compound & symmetry & system & functional & max. displacement of host atoms [Å] \\
\hline
shandite Co₃In₂S₂ & - & neutral In antisite on the Co site (InCo), 28 atoms per supercell & GGA-PBEsol & 0.535 \\
BAlPSb & Pmm2 & neutral B-on-P antisite, 32-atom cell & GGA-PBE & 0.329 \\
HfMoN2 & P-6m2 & neutral C interstitial, 36-atom cell & GGA-PBE & 0.776 \\
Al₄BaHf & R3m & neutral Ba self-interstitial (Baᵢ), +1% biaxial strain in the (111) plane, 24-atom supercell & GGA-PBE & 1.717 \\